DFT results

Compound, Space group, System, Method, Remark, Result
silicon nitride (Si3N4), -, "struck N lattice atom, β-Si3N4 structure, on a threefold axis, bonded to 3 Si, 182-atom cell at 0 K, kicked about 3° off the line of one of its bonds, away from that neighbour, 58° from pointing at a bonded neighbour, 92° from the c axis, on a line that passes 1.2 Å from the N atom 2.5 Å ahead, one trajectory after a recoil of 17.2 eV", r²SCAN molecular dynamics, -, distance of the struck atom from its site (at 2.98 fs) 0.45 Å; distance of the struck atom from its site (at 3.78 fs) 0.56 Å; distance of the struck atom from its site (at 5.46 fs) 0.78 Å; distance of the struck atom from its site (at 8.29 fs) 1.11 Å; distance of the struck atom from its site (at 11.5 fs) 1.43 Å; distance of the struck atom from its site (at 17.7 fs) 1.97 Å
Ge1 Si1, F-43m, "struck Si lattice atom, bonded to 4 Ge, 144-atom cell at 0 K, kicked about 3° off [110], 38° from pointing at a bonded neighbour, on a line that passes 0.2 Å from the Si atom 3.9 Å ahead, one trajectory after a recoil of 20.6 eV", r²SCAN molecular dynamics, -, distance of the struck atom from its site (at 415.71 fs) 6.81 Å; distance of the struck atom from its site (at 619.42 fs) 7.04 Å; distance of the struck atom from its site (at 932.42 fs) 7.26 Å
magnesium oxide (MgO), Fm-3m, "struck O lattice atom, bonded to 6 Mg, 184-atom cell at 0 K, kicked about 3° off [211], 33° from pointing at a bonded neighbour, on a line that passes 1.1 Å from the Mg atom 1.8 Å ahead, one trajectory after a recoil of 74 eV", r²SCAN molecular dynamics, the pseudopotentials are a few % off in the closest collision, distance of the struck atom from its site (at 314.98 fs) 5.12 Å; distance of the struck atom from its site (at 468.73 fs) 5.13 Å